Calculated properties

r²SCAN+rVV10 predicts that amorphous Ge70Zr30 oxide (remark: a learned potential made the glass; this method failed its lab check; its conductivities tend to be low) has a Allen-Feldman thermal conductivity at 300 K of 0.694 W/(m K) and a thermal diffusivity at 300 K of 0.324 mm²/s.

r²SCAN+rVV10 gives melt-quenched amorphous 93.6HfO2–6.4La2O3 (mol%) (remark: a learned potential made the glass; this method failed its lab check; its conductivities tend to be low) a Allen-Feldman thermal conductivity at 300 K of 0.816 W/(m K) and a thermal diffusivity at 300 K of 0.329 mm²/s.

r²SCAN+rVV10 gives melt-quenched amorphous 50.8SiO2–13Al2O3–23.7ZnO–12.4BaO (mol%) (remark: a learned potential made the glass; this method failed its lab check; its conductivities tend to be low) a Allen-Feldman thermal conductivity at 300 K of 0.701 W/(m K) and a thermal diffusivity at 300 K of 0.359 mm²/s.

r²SCAN+rVV10 predicts that melt-quenched amorphous Si0.93Ca0.07O1.452N0.319 (remark: a learned potential made the glass; this method failed its lab check; its conductivities tend to be low) has a Allen-Feldman thermal conductivity at 300 K of 0.927 W/(m K) and a thermal diffusivity at 300 K of 0.527 mm²/s.

r²SCAN+rVV10 predicts that melt-quenched amorphous 37In2O3–63ZnO (mol%) (remark: a learned potential made the glass; this method failed its lab check; its conductivities tend to be low) has a Allen-Feldman thermal conductivity at 300 K of 0.805 W/(m K) and a thermal diffusivity at 300 K of 0.309 mm²/s.

r²SCAN+rVV10 predicts that melt-quenched amorphous 71.8HfO2–14.7La2O3–13.5Al2O3 (mol%) (remark: a learned potential made the glass; this method failed its lab check; its conductivities tend to be low) has a Allen-Feldman thermal conductivity at 300 K of 0.791 W/(m K) and a thermal diffusivity at 300 K of 0.329 mm²/s.

r²SCAN+rVV10 predicts that melt-quenched amorphous Al0.54Ca0.3Si0.16O0.745N0.457 (remark: a learned potential made the glass; this method failed its lab check; its conductivities tend to be low) has a Allen-Feldman thermal conductivity at 300 K of 1.08 W/(m K) and a thermal diffusivity at 300 K of 0.496 mm²/s.

r²SCAN+rVV10 gives amorphous Zr58Hf42 oxynitride with 30% N (remark: a learned potential made the glass; this method failed its lab check; its conductivities tend to be low) a Allen-Feldman thermal conductivity at 300 K of 0.915 W/(m K) and a thermal diffusivity at 300 K of 0.366 mm²/s.

r²SCAN+rVV10 gives amorphous Hf75Sr19Al6 oxynitride with 28% N (remark: a learned potential made the glass; this method failed its lab check; its conductivities tend to be low) a Allen-Feldman thermal conductivity at 300 K of 0.702 W/(m K) and a thermal diffusivity at 300 K of 0.305 mm²/s.

r²SCAN+rVV10 predicts that melt-quenched amorphous As13Sb10Te53Se24 (remark: a learned potential made the glass; this method failed its lab check; its conductivities tend to be low) has a Allen-Feldman thermal conductivity at 300 K of 0.142 W/(m K) and a thermal diffusivity at 300 K of 0.117 mm²/s.

r²SCAN+rVV10 predicts that melt-quenched amorphous 74HfO2–26GeO2 (mol%) (remark: a learned potential made the glass; this method failed its lab check; its conductivities tend to be low) has a Allen-Feldman thermal conductivity at 300 K of 0.765 W/(m K) and a thermal diffusivity at 300 K of 0.308 mm²/s.

r²SCAN+rVV10 predicts that amorphous Si oxynitride with 90% N (remark: a learned potential made the glass; this method failed its lab check; its conductivities tend to be low) has a Allen-Feldman thermal conductivity at 300 K of 1.46 W/(m K) and a thermal diffusivity at 300 K of 0.709 mm²/s.

r²SCAN+rVV10 gives amorphous Ge15S70Te15 (remark: a learned potential made the glass; this method failed its lab check; its conductivities tend to be low) a Allen-Feldman thermal conductivity at 300 K of 0.154 W/(m K) and a thermal diffusivity at 300 K of 0.117 mm²/s.

r²SCAN+rVV10 predicts that melt-quenched amorphous Si29Ge23S24Se24 (remark: a learned potential made the glass; this method failed its lab check; its conductivities tend to be low) has a Allen-Feldman thermal conductivity at 300 K of 0.214 W/(m K) and a thermal diffusivity at 300 K of 0.153 mm²/s.

r²SCAN+rVV10 gives amorphous Zr oxynitride with 50% N (remark: a learned potential made the glass; this method failed its lab check; its conductivities tend to be low) a Allen-Feldman thermal conductivity at 300 K of 0.998 W/(m K) and a thermal diffusivity at 300 K of 0.420 mm²/s.

r²SCAN+rVV10 gives melt-quenched amorphous 66.7SiO2–18.2La2O3–12.1TiO2–3B2O3 (mol%) (remark: a learned potential made the glass; this method failed its lab check; its conductivities tend to be low) a Allen-Feldman thermal conductivity at 300 K of 0.653 W/(m K) and a thermal diffusivity at 300 K of 0.333 mm²/s.